Formula & Symmetry & Case & Theory & Remark & Result \\
\hline
TiSn3Se8 & P2/m & +3.6% uniaxial strain along [100], other dimensions held & r²SCAN+D3(BJ) & - & lowest optical phonon at the zone centre (negative if imaginary) -90.46 cm⁻¹ \\
Ag5Sn & P-62m & - & r²SCAN+D3(BJ) & - & density of states within about 0.2 eV of the Fermi level 0.302 states/eV per atom \\
monoclinic La$_3$Pt$_6$Cu$_2$Au & #12 & - & GGA-PBEsol & - & mean distance from Au to its 12 nearest neighbours 2.967 Å; mean distance from Cu to its 12 nearest neighbours 2.945 Å \\
hexagonal WTiGe$_2$ & #187 & - & r²SCAN+SOC & - & volume 15.8 Å³/atom \\
rhombohedral Mo$_3$Nb$_3$Pt$_2$ & #155 & - & GGA-PBEsol & - & elastic constant C44 126.2 GPa; Poisson's ratio (Hill average) 0.327; longitudinal speed of sound in a polycrystal 5.554 km/s; transverse speed of sound in a polycrystal 2.814 km/s; elastic Debye temperature 372.2 K \\
cubic ordered Ga$_{0.25}$Al$_{0.75}$N & #215 & ε$_{biax}$ = +1.5% in the (001) plane & PET-MAD-S 1.6 (machine-learned potential) & - & volume 10.8 Å³/atom \\
monoclinic BiSbAlS$_4$Cl & #8 & - & r²SCAN+D3(BJ) & - & mean distance from the Cl site to its 14 nearest neighbours 3.508 Å \\
tetragonal Na$_2$CaMgAs$_2$ & #115 & - & PET-OMat-S (machine-learned potential) & without LO-TO splitting & top optical phonon 262 cm-1 \\
trigonal Pb$_5$SnSe$_6$ & #164 & - & DD-r²SCANH & - & calculated smallest direct gap 0.621 eV \\
tetragonal YRh$_4$P$_3$ & #123 & - & r2SCAN meta-GGA & - & resistivity from phonons at 300 K (in the basal plane) 31.33 μΩ cm; resistivity from phonons at 300 K (along c) 24.70 μΩ cm; electron-phonon coupling constant λ 0.332; electrons' mean free path at 300 K 7.472 nm \\
Re2SSeTe2 & R3m & - & GGA-PBEsol & doubtful: it includes the strain energy of another functional's geometry & energy of formation 0.11 eV/atom \\
cubic TiMo$_3$ & #225 & - & DFT-LDA & - & volume 14.9 Å³/atom \\